Q: What does RPBE//rev-vdW-DF2 give for CH2CH2I adsorbed on O-precovered Mo(110) with 10.7 O atoms per nm² (1.12 nm² surface supercell) (remark: the same calculation in rev-vdW-DF2 missed its lab check on clean surfaces; the layer rearranges into a higher form than its reference, and a lower one may exist; the layer has a lower arrangement that the search missed)?
A: The energy of formation from CH4(g), HI(g) and H2(g) is 2.34 eV.

Task: estimate the transition-state theory on r2SCAN+rVV10 result for the reaction Ga(CH3)2* → GaCH3* + CH3* (decomposition of an adsorbed fragment; the group's CH3 moves to a surface Si atom that is three or more bonds from its site, and its Ga atom bonds to a surface Si atom that is two bonds from its site) at the two atoms of one dimer (Si-Ga(CH3)2 and Si-CH3) on otherwise unpassivated Si(001)-(2×1) (surface cell area 2.36 nm²) (remark: this method missed its lab check on barriers; a state with two lone dangling bonds may have a lower, spin-polarized form; the reference surface relaxed to a lower form).
Answer: base-10 logarithm of the barrier-crossing rate constant in s⁻¹ at 400 °C 10.8, base-10 logarithm of the barrier-crossing rate constant in s⁻¹ at 600 °C 11.1, base-10 logarithm of the barrier-crossing rate constant in s⁻¹ at 800 °C 11.3 and base-10 logarithm of the barrier-crossing rate constant in s⁻¹ at 1000 °C 11.5

Task: estimate the r2SCAN result for an In atom (with a share of the trapped electrons; neighbours O at 2.10, 2.18 and 2.26 Å; nearest metal In at 2.85 Å; 2.63 Å from the defect) at interstitial H (charge -1; as a hydroxyl; nearest metals In at 2.6 Å, In at 2.7 Å, In at 2.8 Å, In at 3.5 Å and In at 3.6 Å) in amorphous In2O3 (remark: such values missed their lab check, which had only other elements; a learned potential made the glass; the structure isn't a minimum in HSE06; it may ionize in a larger cell; metals trap two of the electrons, and in HSE06 such forms are almost never as stable as charge +1; includes a lasting rearrangement of the glass).
Answer: nuclear quadrupole interaction constant C_Q(¹¹⁵In) -291 MHz and electric field gradient asymmetry parameter 0.86

Task: estimate the HSE06 result for an O vacancy near the interface of nitrided SiO2 on Si(001) (0.9 Å into the Si from interface 1, at a site bonded to 2 Si) (remark: one site in one model; this method missed its lab check).
Answer: effective U for charge state -1 -1.47 eV

Task: estimate the ωB97X-D3(BJ) result for the gas-phase reaction ZnH(C2H5) + H2 → ZnH2 + C2H6.
Answer: entropy change of the reaction at 298 K and 1 bar 0.5 J/(mol K) and zero-point vibrational energy contribution to the heat of reaction 15.1 kJ mol⁻¹

Task: estimate the BEEF-vdW + harmonic transition-state theory on rescaled rev-vdW-DF2 geometries and vibrations result for inward diffusion of F at the Si/Ti-terminated Ti5Si3(0001) surface (the most weakly bound atom of an adsorbed layer of 4.2 F atoms/nm² (2 per cell), with the others left on the surface, from its most stable site on the surface to that up to 2.15 Å deep) (remark: not checked against measurements; the saddle leads to a state with another adatom moved).
Answer: log10 k (k in s⁻¹) at 200 °C -5.0, log10 k (k in s⁻¹) at 300 °C -2.0 and log10 k (k in s⁻¹) at 400 °C 0.2

Q: What does RPBE give for diffusion of the pair of substitutional Si and a vacancy on Ti sites along the Σ13 (510)[001] symmetric tilt grain boundary in rock-salt TiN (remark: not checked against measurements; not relaxed in its magnetic state)?
A: The migration energy barrier in the [001] direction is 2.20 eV, the excess migration barrier over bulk for the easiest direction is -1.12 eV and the migration barrier in the easiest direction minus the bulk's, plus the segregation energy is -2.22 eV.

Task: estimate the r2SCAN+rVV10//rev-vdW-DF2 result for the reaction Mo(NH3)Cp2* → MoCp2* + NH3* on Mo/N-terminated β-Mo2N(001) (remark: this method puts whole depositions too far uphill; an adsorbate's ring lies on the surface, and has nearly left its metal; the program warned about an electronic state).
Answer: reaction energy for separately adsorbed reactants and products -0.72 eV

Q: What does HSE06 on r2SCAN geometries give for a Ga atom (bonded to 5 O; 3.95 Å from the defect) at an O vacancy with one H 2.2 Å away (charge -1; as H on metal; the missing O was bonded to 2 Ga and 1 Zn; the metals nearest to the vacant site are Ga at 1.6 Å, Ga at 1.7 Å, Zn at 2.4 Å, Ga at 3.0 Å and Ga at 3.1 Å) in amorphous GaZnO_x (Ga/Zn = 5/1) (remark: such values missed their lab check; a learned potential made the glass; metals trap two of the electrons)?
A: The ⁷¹Ga quadrupolar coupling constant C_Q is -21.7 MHz.

Task: estimate the TASK on r2SCAN+rVV10 geometries result for titanium-doped 2H-MoS2 (P63/mmc) at a doping level of 3.7×10²⁰ atoms/cm³ (2% Mo-site substitution) (bulk layered structure, periodically repeated neutral impurities, r2SCAN+rVV10 lattice of the pure host, spin-orbit coupling not included) (remark: not checked against measurements; its carriers just fill a band of the ordered array, and might be free in a random alloy).
Answer: doping-induced shift of the lowest sublevel of the split valence band edge -0.425 eV, spectral weight (SW) of the lowest of the levels split from the top of the valence band 14 %, doping-induced shift of the second-lowest sublevel of the split valence band edge 0.112 eV and spectral weight in the next-to-lowest level arising from valence band edge splitting 85 %

Task: estimate the rev-vdW-DF2//r2SCAN+rVV10 result for the reaction H2Se(g) → SeH* + H* (dissociative adsorption; SeH goes to the Al atom and H to the As atom) at two bonded surface atoms (bare Al and bare As) on clean AlAs(110) (1.36 nm² cell) (remark: not checked against measurements).
Answer: binding energy of the reactant to the surface (negative if bound) -1.01 eV and E_rxn of the product vs. separated reactants -1.27 eV

Q: What does binary-encounter-Bethe (BEB) theory on G0W0 levels//ωB97X-D3(BJ) give for gaseous Htfac (name: trifluoroacetylacetone (enol)) (remark: this method missed its lab check)?
A: The maximum total electron ionization cross section σ_max is 16.6 Å².

Q: What does r2SCAN give for Al3Ni2 (P-3m1, no. 164) (D5₁₃ lattice, sheared in [-12-10] on (0001) with the cell free to relax all other stresses) (remark: the indices depend on the axes' setting, which may be turned 180° about c from the usual one)?
A: The volumetric strain at a shear strain of 1.4% is 0.0 %, the volumetric strain at a shear strain of 3.5% is 0.1 %, the volumetric strain at a shear strain of 7% is 0.2 %, the volumetric strain at a shear strain of 10.5% is 0.5 %, the volumetric strain at a shear strain of 14% is 0.9 % and the volumetric strain at a shear strain of 17.5% is 1.3 %.

Q: What does HSE06 give for O on As's site in zinc-blende GaAs (F-43m) (net spin 1 μB at charge 0 and 0 μB at charge -1) (remark: one charge is never the lowest (negative U); from an extrapolated curve; such values missed their lab check)?
A: The structural relaxation energy of the q = 0 state from the atomic positions of the q = -1 state is 0.90 eV.

Q: What does rev-vdW-DF2 give for the reaction SiClCH3* → CH3* + SiCl* on Ni/Si-terminated NiSi(010) (axes b < a < c)?
A: The stretched C-Si bond length in the TS geometry (bond breaking) is 2.09 angstrom, the magnitude of the TS imaginary frequency with the slab atoms held fixed is 102 cm^-1, the net Bader charge of the adsorbate at the transition state is -0.16 e and the E_ZPE(TS) − E_ZPE(IS) is -0.04 eV.

Task: estimate the RPBE result for grain boundary diffusion of Nb along the Σ5 (310)[001] symmetric tilt grain boundary in fcc Rh (remark: the same calculation in r2SCAN missed its lab check).
Answer: E_m of the substitutional Nb–Rh vacancy pair along [001] 1.02 eV, E_m of the substitutional Nb–Rh vacancy pair along [1-30] 1.18 eV and diffusion barrier of the Nb interstitial or interstitialcy along [1-30] 0.69 eV

Task: estimate the r2SCAN on r2SCAN+rVV10 geometries result for a Mg atom (in C5H5Mg; bonded to 5 C, and to 3 O of the surface) of the adsorbed product of the step O-H* + MgCp2 → O-Mg(C5H5)* + CpH on hydroxylated wurtzite ZnO(10-10), with 3.0 terminal OH, 3.0 bridging OH and 3.0 H2O per nm² of surface (adsorbed at an areal density of 0.75/nm²) (remark: the product may have lower forms).
Answer: Mg Bader charge (ground state) 1.68 e, atoms-in-molecules (AIM) charge on Mg with the core vacancy present and its charge counted 2.24 e and ΔN_Bader of the adsorbate (core-hole state minus ground state, overestimates charge transfer) 0.24

Q: What does rev-vdW-DF2 give for C2H6 adsorbed on Al-terminated D023-ZrAl3(110) (remark: this method missed its lab check on binding energies)?
A: The adsorption Gibbs free energy ΔG_ads(T, p) at T = 200 °C and p = 10 Pa, harmonic approximation is 0.71 eV, the adsorption Gibbs free energy ΔG_ads(T, p) at T = 300 °C and p = 10 Pa, harmonic approximation is 0.89 eV and the adsorption Gibbs free energy ΔG_ads(T, p) at T = 400 °C and p = 10 Pa, harmonic approximation is 1.07 eV.

Task: estimate the r2SCAN+rVV10 result for Ta(NtBu)(NEt2)3 adsorbed on fluorinated rutile TiO2(110), with 5.2 terminal F and 5.2 bridging F per nm² (adsorbed without dissociation, 0.65/nm²) (remark: the gap nearly closes, so it's sensitive to the cell and method; the surface is metastable, as it has a lower form).
Answer: minimum Ta-F distance between adsorbate Ta and surface F 2.70 angstrom, largest change in d(Ta–N) from the free to the adsorbed molecule 0.123 angstrom and largest change in d(C–N) from the free to the adsorbed molecule -0.015 angstrom

Task: estimate the binary-encounter-Bethe (BEB) theory on Hartree-Fock orbitals with an ωB97M-V threshold result for gaseous AlCl(SMe) (name: chloro(methanethiolato)aluminium) (remark: this method missed its lab check).
Answer: maximum total electron ionization cross section σ_max 12.8 Å²

Task: estimate the r2SCAN with semicore states result for an O atom (bonded to 1 Ga and 2 Zn at 1.84 to 1.94 Å) in non-crystalline In–Ga–Zn oxide with [In]:[Ga]:[Zn] = 1:3:6 (quenched, defect-free, sample ID 6) (remark: such values missed their lab check; a learned potential made the glass).
Answer: oxygen-17 quadrupolar coupling C_Q 4.94 MHz

Q: What does PBEsol ΔSCF on HSE06 geometries give for a Zr atom (bonded to 1 H at 1.97 Å and 6 O at 2.04 to 2.25 Å; bonded to the added H; 2.9 Å into the amorphous ZrO2 from the interface) at interstitial H (charge -1; 2.0 Å into the amorphous ZrO2 from the interface) in a stack of amorphous Al2O3 with an amorphous ZrO2 overlayer (remark: atoms' shifts narrowly missed their lab check; one small model of the interface)?
A: The zirconium 3d binding energy minus its average over the interior of the amorphous ZrO2 lacking the defect is -0.48 eV, the initial-state Zr 3d CLS vs. the mean line of the defect-free a-ZrO2 interior is -0.45 eV and the core-hole relaxation contribution to the Zr 3d chemical shift vs. the defect-free a-ZrO2 interior average is -0.03 eV.

Task: estimate the harmonic transition-state theory on optB88-vdW//rev-vdW-DF2 result for the elementary step Al(C2H5)3Cl* + * → Al(C2H5)2Cl* + C2H5* on Al-terminated NiAl(100) (remark: the same calculation in rev-vdW-DF2 missed its lab check on barriers).
Answer: log10 of the forward rate constant in s⁻¹ at 200 °C 9.3, log10 of the forward rate constant in s⁻¹ at 300 °C 9.9, log10 of the forward rate constant in s⁻¹ at 400 °C 10.3 and log10 k_b (s⁻¹ per site, unit coverages) at 300 °C 1.8

Task: estimate the r2SCAN result for vacancy-assisted Ga migration in tantalum(III) nitride (TaN) (P-62m, no. 189) (on the Ta sublattice, in a pair with one Ta vacancy).
Answer: QTAIM charge of Ga in the ground-state configuration 1.12 e, μ(Ga) in the lowest-energy state 0 Bohr magnetons, relaxation volume Ω_rel of the lowest-energy state -0.6 Å³ and d_min(Ga-N) in the lowest-energy configuration 1.86 angstrom

Task: estimate the HSE06 result for a pair made of substitutional C on the Si site and substitutional Zr on the Si site in alpha-quartz silicon(IV) oxide (P3221, no. 154) (charge-state-specific ground-state geometry) (remark: it may have changed its form; not checked against measurements).
Answer: change in defect formation energy at +2% biaxial strain in the (001) plane for charge state 0 29 meV

Q: What does r2SCAN+rVV10 give for Y,P co-doped antipolar orthorhombic Pbca HfO2 with 9.38% Y and 9.38% P on the cation sites (relaxed lattice parameters and positions (zero stress), one Hf26Y3P3O64 SQS, no configurational averaging)?
A: The average effective coordination number of Y is 6.6, the mean bond distance of Y to its bonded neighbours is 2.287 angstrom, the average effective coordination number of Hf is 6.4, the mean bond distance of Hf to its bonded neighbours is 2.118 angstrom, the average effective coordination number of P is 4.0 and the mean bond distance of P to its bonded neighbours is 1.555 angstrom.

Q: What does binary-encounter-Bethe (BEB) theory on G0W0 levels//ωB97X-D3(BJ) give for gaseous GeMe2Et (name: ethyldimethylgermanium) (remark: not checked against measurements)?
A: The electron-impact TICS at 8 eV is 0.103 Å², the electron-impact TICS at 10 eV is 0.480 Å², the electron-impact TICS at 12 eV is 1.25 Å², the electron-impact TICS at 15 eV is 3.00 Å², the electron-impact TICS at 20 eV is 7.03 Å² and the electron-impact TICS at 30 eV is 12.5 Å².

Task: estimate the LAK with a full core hole on r2SCAN geometries result for an O atom (neighbours Ga at 1.86 Å (which has 4 O), In at 2.05 Å (5 O), Ga at 2.23 Å (5 O)) in amorphous In-Ga-Zn oxide (In:Ga:Zn = 2:3:1) (defect-free, quenched sample 6, 1 eV broadening, energy scale calibrated to ZnO's measured peak) (remark: not checked against measurements; a learned potential made the glass).
Answer: maximum cross-section σ_max of the 1st of 4 O K-edge absorption peaks 1.04 Mb, peak absorption cross section at the oxygen K edge (2nd peak out of 4) 0.80 Mb, maximum cross-section of the 3rd of 4 peaks in the O K-edge absorption spectrum 0.41 Mb and O K-edge XAS peak cross-section (peak 4 of 4) 0.37 Mb

Task: estimate the harmonic transition-state theory on rev-vdW-DF2 result for BHOC(CF3)(CHC(CF3)(O))* → hfac* + BH* on Ir(100) (hfac: hexafluoroacetylacetonate) (remark: this method missed its lab check on barriers).
Answer: log10 of the forward rate constant in s⁻¹ at 200 °C 6.2, log10 of the forward rate constant in s⁻¹ at 300 °C 7.4, log10 of the forward rate constant in s⁻¹ at 400 °C 8.2 and log10 k_b (s⁻¹ per site, unit coverages) at 300 °C 3.0

Q: What does r2SCAN with semicore states give for an O atom (bonded to 1 In, 1 Ga and 2 Zn at 1.94 to 2.11 Å) in non-crystalline In–Ga–Zn oxide with [In]:[Ga]:[Zn] = 4:1:1 (quenched, defect-free, sample ID 6) (remark: such values missed their lab check; a learned potential made the glass; the sign means little, as η is near 1)?
A: The oxygen-17 quadrupolar coupling C_Q is 1.55 MHz.

Task: estimate the optB88-vdW//rev-vdW-DF2 result for the reaction HfI4(g) + 4 SiH3Cl(g) → HfSi2(s) + 2 SiCl2(g) + 6 H2(g) + 4 I(g) (remark: this method missed its lab check, putting depositions too far uphill).
Answer: E_elec(products) − E_elec(reactants) 10.38 eV, Gibbs reaction energy at 200 °C, all gases at 1 bar each 6.54 eV, Gibbs reaction energy at 300 °C, all gases at 1 bar each 5.79 eV and Gibbs reaction energy at 400 °C, all gases at 1 bar each 5.04 eV

Task: estimate the TASK result for O_i near the amorphous SiO2/amorphous InGaZnO4 interface, model 2 (5.2 Å inside a-InGaZnO4 from interface 2, coordinated by 1 O (q = +2) or by 1 Si and 2 Zn (q = -2)) (remark: one site in one model; a metastable level in HSE06; the glass itself may hold the carrier; its depth differs with its charge; the same calculation in HSE06 missed its lab check).
Answer: (-1/-2) charge transition level above the a-InGaZnO4 VBM 0.36 eV